First-principles data

formula, symmetry, method, density [g/cm³], energy above competing phases [meV/atom], cohesive energy [eV/atom], states at Fermi level [per eV per atom]
MnHfN2, "I41/amd, tetragonal", DFT-r2SCAN, 9.61, 6, 6.12, 0.16
Sc5C2, C2/m, DFT-r2SCAN, 3.15, 14, 5.53, 0.69
NiPd, "P4/nmm, tetragonal", DFT-r2SCAN, 10.67, 21, 4.37, 0.73
Ti2Ni2In, P4/mbm, DFT-r2SCAN, 7.39, -63, 4.65, 0.53